Calculated properties

When the surface reaction AlCl2_ads → AlCl_ads + Cl_ads on single-crystal Rh(100) is calculated with RPBE//rev-vdW-DF2 (remark: this method puts whole depositions too far uphill), the reaction energy (each species adsorbed separately) is -0.45 eV.

When the reaction Sb (adatom) + Si (top layer) → Sb (top layer) + Si (adatom) (an adatom's exchange into the top layer) on clean Si(001)-(2×1) surface, ε_xx = ε_yy = +1.5% (2.44 nm² simulation cell) is calculated with HSE06-D3(BJ)//r²SCAN+rVV10 (remark: not checked against measurements; a bare dimer is flat rather than buckled in some state; on this stretched face a flat dimer may be lower), the reaction energy is -0.13 eV.